First-principles data

| formula | system | theory | remark | result |
|---|---|---|---|---|
| pristine Ru(0001) | reaction Ta(NtBu)(NMe2)3 → C10H26N4Ta* + H* (by C-H scission; Ta(NtBu)(NMe2)3 = (tert-butylimido)tris(dimethylamido)tantalum) at a full inhibitor layer of butanethiol (bound by BuSH → C4H9S* + ½ H2; 5.7 per nm²), 1.57 nm² supercell, gas pressure 10 Pa | transition-state theory on optB88-vdW//r2SCAN+rVV10 | not checked against measurements; a surface atom is drawn up, over an unknown barrier; from a constrained structure, not a true saddle; the final products' energy is unknown; with estimated vibrations | common logarithm of the net per-site reaction rate in s⁻¹ at 150 °C, competition from other reactions ignored -57.6; common logarithm of the net per-site reaction rate in s⁻¹ at 250 °C, competition from other reactions ignored -48.0; common logarithm of the net per-site reaction rate in s⁻¹ at 350 °C, competition from other reactions ignored -41.4 |
| hydroxylated m-HfO2(-111) (2.3 terminal OH/nm², 2.3 bridging OH/nm²) | reaction C3H9OSi* + H* → C3H10OSi at a full inhibitor layer of (dimethylamino)trimethylsilane (bound by SiMe3(NMe2) + H* → SiC3H9* + C2H7N; 3.1 per nm²), 1.31 nm² supercell | transition-state theory on rev-vdW-DF2//r2SCAN+rVV10 | r2SCAN+rVV10 missed its lab check on layers' densities and losses; a lower path may exist; the loss may only thin the layer | common logarithm of the net per-site reaction rate in s⁻¹ at 150 °C, competition from other reactions ignored 0.5; common logarithm of the net per-site reaction rate in s⁻¹ at 250 °C, competition from other reactions ignored 4.1; common logarithm of the net per-site reaction rate in s⁻¹ at 350 °C, competition from other reactions ignored 6.4; common logarithm of the net per-site reaction rate in s⁻¹ at 450 °C, competition from other reactions ignored 7.8 |
| amorphous SiO2 with 4.1 OH/nm² | reaction O-[C3H9Si]* + AlH3(NMe3) → O-AlH2(NMe3)* + [C3H9Si]H (AlH3(NMe3) = trihydrido(trimethylamine)aluminium) at a full inhibitor layer of (dimethylamino)trimethylsilane (bound by SiMe3(NMe2) + H* → SiC3H9* + C2H7N; 2.8 per nm²), less one molecule per cell,, 1.45 nm² supercell, gas pressure 10 Pa | transition-state theory on optB88-vdW//r2SCAN+rVV10 | not checked against measurements; from a constrained structure, not a true saddle; one patch of a glass that a learned potential made; the slab has a lower form; with estimated vibrations | common logarithm of the net per-site reaction rate in s⁻¹ at 150 °C, competition from other reactions ignored -5.2; common logarithm of the net per-site reaction rate in s⁻¹ at 250 °C, competition from other reactions ignored -4.4; common logarithm of the net per-site reaction rate in s⁻¹ at 350 °C, competition from other reactions ignored -3.8 |
| bare TiN(100) surface | reaction RuO4 → RuO4* (between the inhibitors) at a full inhibitor layer of 1-hexyne (bound by BuCCH → C6H9* + ½ H2; 5.6 per nm²), 1.78 nm² supercell, gas pressure 10 Pa | transition-state theory on rev-vdW-DF2//r2SCAN+rVV10 | not checked against measurements; from a constrained structure, not a true saddle; its electronic state is in doubt; other bonds change too; the adsorbed precursor is ionized, so this holds only at about one per cell; the inhibitors move aside, over an unknown barrier; the top may be a constrained point on the way into the layer; with estimated vibrations | common logarithm of the net per-site reaction rate in s⁻¹ at 150 °C, competition from other reactions ignored 3.1; common logarithm of the net per-site reaction rate in s⁻¹ at 250 °C, competition from other reactions ignored 2.7; common logarithm of the net per-site reaction rate in s⁻¹ at 350 °C, competition from other reactions ignored 2.4 |
| pristine Cu(111) | reaction Cu-[C4H11Si]* + HfCl4 → Cu-HfCl3* + [C4H11Si]Cl at a full inhibitor layer of butylsilane (bound by SiH3(nBu) → SiC4H11* + ½ H2; 6.1 per nm²), 1.48 nm² supercell, gas pressure 10 Pa | transition-state theory on rev-vdW-DF2//r2SCAN+rVV10 | not checked against measurements; a surface atom is drawn up, over an unknown barrier; from a constrained structure, not a true saddle; the final products' energy is unknown; with estimated vibrations | common logarithm of the net per-site reaction rate in s⁻¹ at 150 °C, competition from other reactions ignored -77.3; common logarithm of the net per-site reaction rate in s⁻¹ at 250 °C, competition from other reactions ignored -62.5; common logarithm of the net per-site reaction rate in s⁻¹ at 350 °C, competition from other reactions ignored -52.4 |
| a-Al2O3 with 7.2 F/nm² | reaction Hf(OtBu)4 → Hf(OtBu)3* + OtBu* (Hf(OtBu)4 = tetrakis(tert-butoxo)hafnium), 2.22 nm² supercell, gas pressure 10 Pa | transition-state theory on optB88-vdW//r2SCAN+rVV10 | r2SCAN+rVV10 missed its lab check on sticking probabilities; a higher saddle may lie on the way; an unconfirmed saddle; includes a rearrangement of the surface; one patch of a glass that a learned potential made; the slab has a lower form; with estimated vibrations | common logarithm of the net per-site reaction rate in s⁻¹ at 150 °C, competition from other reactions ignored 4.1; common logarithm of the net per-site reaction rate in s⁻¹ at 250 °C, competition from other reactions ignored 4.0; common logarithm of the net per-site reaction rate in s⁻¹ at 350 °C, competition from other reactions ignored 4.0; common logarithm of the net per-site reaction rate in s⁻¹ at 450 °C, competition from other reactions ignored 4.0 |
| W(110) surface covered by half a monolayer of oxygen on triply coordinated sites in a (2×1) pattern | reaction MoO2Cl2 → MoO2Cl* + Cl* at a full inhibitor layer of (dimethylamino)trimethylsilane (bound by SiMe3(NMe2) → SiC3H9* + C2H6N*; 1.2 per nm²), less one molecule per cell,, 1.70 nm² supercell, gas pressure 10 Pa | transition-state theory on optB88-vdW//r2SCAN+rVV10 | not checked against measurements; from a constrained structure, not a true saddle; the product can fall back, so it assumes a further step that takes 1 s; with estimated vibrations | common logarithm of the net per-site reaction rate in s⁻¹ at 250 °C, competition from other reactions ignored 2.9; common logarithm of the net per-site reaction rate in s⁻¹ at 400 °C, competition from other reactions ignored 2.0; common logarithm of the net per-site reaction rate in s⁻¹ at 550 °C, competition from other reactions ignored -0.6 |